First-principles data

Fr₂TlGaCl₆ [Fm3̄m] | DFT (PBEsol) | computed smallest valence-to-conduction band gap at the same k-point 2.938 eV
CsSnSb [R3m], at the lattice parameters of RbSnSb | HSE06 hybrid DFT | computed smallest valence-to-conduction band gap at the same k-point 0.682 eV
ZnCd₃SSe₂Te [Cm], ε = +3% along [010], all other strain components zero | HSE06 hybrid DFT | computed smallest valence-to-conduction band gap at the same k-point 1.397 eV | E(ε) − E(0) 5.939 meV atom⁻¹ | uniaxial tensile stress (negative in compression) 2.222 GPa
TePBr [P3m1] | rev-vdW-DF2 | computed smallest valence-to-conduction band gap at the same k-point 0.713 eV